DFT (r2SCAN) gives orthorhombic ordered AlP0.25As0.75 [Pmm2, #25] an effective mass of electrons of 0.30 m_0.
DFT-PBEsol predicts that cubic potassium tungsten oxide K3W4O12 [Im-3m, #229] has a cell volume per atom of 12.4 Å³ per atom.